DFT results

cesium gold cadmium oxide (Cs₂AuCdO) (P1̄, triclinic), neutral gold antisite on the cadmium site, 30-atom cell, μ_i = μ_i(pure element) / r2SCAN meta-GGA / formation energy: 0.62 eV
MoWSeTe₃, neutral molybdenum antisite on the tungsten site in a sheet, 36-atom cell, μ_i = μ_i(pure element) / HSE06 hybrid DFT (remark: doubtful: it includes the strain energy of another functional's geometry) / formation energy: -0.55 eV